Computed values

Formula & Symmetry & Case & Functional & Theoretical blueshift of the optical absorption onset from the electronic band gap [eV] & Real refractive index (450 nm) & Refractive-index anisotropy at 450 nm \\
\hline
bismuth orthoniobate & C2/c, No. 15 & gap: HSE06, wavelength: 450, thickness: 500 & an independent-particle absorption spectrum (r2SCAN, shifted to HSE06's gap) & 0.10 & 2.60 & 0.247 \\